orthorhombic NiHfP (Pnma, orthorhombic) was studied in r2SCAN, where its E_f equals -1.1 eV per atom.
Within r2SCAN, orthorhombic WCrO4 (Cmmm, orthorhombic) is found to have an E_f of -2.3 eV per atom.
Na3Co2AlO6 (P-3m1) was studied in r2SCAN+U, where its E_f equals -2.0 eV per atom.
Within HSE06, orthorhombic Dy2TeS2 (Pnma, orthorhombic) is found to have an E_f of -2.0 eV per atom.
Within r2SCAN+rVV10, hexagonal GaNi3Te2 (P6_3/mmc, hexagonal) is found to have an E_f of -0.3 eV per atom.
monoclinic Ta5ZrC6 (C2/m, monoclinic) was studied in r2SCAN, where its E_f equals -0.8 eV per atom.
monoclinic PtTeICl (P2_1/m, monoclinic) was studied in rev-vdW-DF2, where its E_f equals -0.4 eV per atom.
Within r2SCAN+U, chrysoberyl-type beryllium chromite is found to have an E_f of -2.6 eV per atom.
orthorhombic CaSr2Sb2 (Ibam, orthorhombic) was studied in r2SCAN+rVV10, where its E_f equals -1.2 eV per atom.
YP5O14 (Pnma) was studied in r2SCAN, where its E_f equals -2.5 eV per atom.
tetragonal SnLa2O (P4/nmm, tetragonal) was studied in HSE06, where its E_f equals -2.0 eV per atom.
Within r2SCANh, trigonal Ga2AgNaO4 (P-3m1, trigonal) is found to have an E_f of -1.7 eV per atom.
Within r2SCAN+rVV10, monoclinic CdCu2SiTeSe3 (Cm, monoclinic) is found to have an E_f of -0.4 eV per atom.
cubic PdGeSe (P2_13, cubic) was studied in r2SCAN+rVV10, where its E_f equals -0.4 eV per atom.
In experiments on Fe2TiO5 (pseudobrookite, Cmcm), the formation enthalpy is -1753.5 kJ/mol (298 K). monoclinic ferric titanate (C2/c, monoclinic) was studied in r2SCAN, where its E_f equals -2.3 eV per atom.
Measurements on Ga2S3 (Cc) find a formation enthalpy of -122.8 kcal/mol (298 K). Within r2SCAN, hexagonal gallium sesquisulfide (P6_1, hexagonal) is found to have an E_f of -0.8 eV per atom.
cubic Fe13Si3 (Pm-3m, cubic) was studied in r2SCAN, where its E_f equals -0.2 eV per atom.
When GdAlO3 (Pnma) is measured, the formation enthalpy is -1785 kJ/mol, or -3.7001 eV/atom (perovskite, 298 K). orthorhombic gadolinium aluminate was studied in r2SCAN, where its E_f equals -3.6 eV per atom.
In the lab, BaO2 (I4/mmm) shows a formation enthalpy of -644 kJ/mol (tetragonal). Within r2SCAN, CaC2-type barium peroxide is found to have an E_f of -2.1 eV per atom.
tetragonal SnMg2Sc (I4/mmm, tetragonal) was studied in r2SCAN+rVV10, where its E_f equals -0.3 eV per atom.
orthorhombic GaCdON (Pmc2_1, orthorhombic) was studied in r2SCAN, where its E_f equals -0.8 eV per atom.
monoclinic ScY3S6 (P2_1/m, monoclinic) was studied in r2SCAN+rVV10, where its E_f equals -2.4 eV per atom.
Within r2SCAN, trigonal FeSrSbO6 (P312, trigonal) is found to have an E_f of -1.9 eV per atom.
cubic Ge3Sb4O12 (I-43d, cubic) was studied in HSEsol, where its E_f equals -1.5 eV per atom.
hexagonal La2Si3O9 (P6_3/m, hexagonal) was studied in r2SCAN, where its E_f equals -3.3 eV per atom.
Experiment gives SrTiO3 (Pm-3m) a formation enthalpy of -1672.4 kJ/mol (298 K). cubic SrTiO3 (Pm-3m) was studied in r2SCAN+rVV10, where its E_f equals -3.5 eV per atom.
When Ta5Si3 (I4/mcm) is measured, the formation enthalpy is -334.9 kJ/mol. hexagonal pentatantalum trisilicide (P6_3/mcm, hexagonal) was studied in r2SCAN, where its E_f equals -0.5 eV per atom.
Within r2SCAN, monoclinic IrMnBr6 (C2, monoclinic) is found to have an E_f of -0.7 eV per atom.
Within r2SCAN+D4, orthorhombic MoZnTeO6 (P2_12_12, orthorhombic) is found to have an E_f of -1.7 eV per atom.
orthorhombic PdBaGe2 (Cmcm, orthorhombic) was studied in r2SCAN+rVV10, where its E_f equals -0.7 eV per atom.
Experiment gives SrSiO3 (C2/c) a formation enthalpy of -1633.9 kJ/mol (298 K). Within r2SCAN, pseudowollastonite-type strontium metasilicate is found to have an E_f of -3.3 eV per atom.
Within r2SCAN+rVV10, Tl3BO3 (P63/m) is found to have an E_f of -1.5 eV per atom.